At the SCAN level, Li substituting for Mg in hcp Mg (P63/mmc) (1 in 36) shows a density of states within about 0.4 eV of the Fermi level of 0.357 states/eV per atom.

At the rev-vdW-DF2 level, S-site Se (next to 3 Mo) in ZrMoS4 (P-6m2) (1 in every 16 substituted) shows a density of states within about 0.4 eV of the Fermi level of 0.192 states/eV per atom.

At the r2SCAN level, Ti-site Ag (6-fold site) in Cu2TiZr (Cm) (25% Ag-doped) shows a density of states within about 0.4 eV of the Fermi level of 0.870 states/eV per atom.

According to PBE, beta-MgAgSb (P4/nmm) has a density of states within about 0.4 eV of the Fermi level of 0.313 states/eV per atom.